DFT results

Calculations on MgPdTe4 (space group #14) (on the lattice of MgNiTe4) with DFT-PBE yield a density of states within about 0.4 eV of the Fermi level of 0.496 states/eV per atom.